DFT results

Compound  Case  Functional  Remark  Result
alpha-quartz GeO₂  B_{Ge}, spin magnetic moments of 1 and 0 μB in charge states 0 and -1, respectively  r2SCAN  -  mass-weighted displacement ΔQ between charge states 0 and -1 5.94 amu^½ Å; largest shift in atomic position between the relaxed 0 and -1 charge states 0.68 Å
wurtzite AlN(0001) capacitor with Ru(0001) electrodes under short-circuit boundary conditions  8 cation planes thick, hcp Ru strained to fit the film, abrupt single-domain model, with 1/3 N removed for each outermost cation at its top interface, polarized away from the top interface, planes counted from the interface that the polarization points away from  r2SCAN+rVV10  not checked against measurements  cation–anion polar displacement along the film normal in cation plane 8 0.64 Å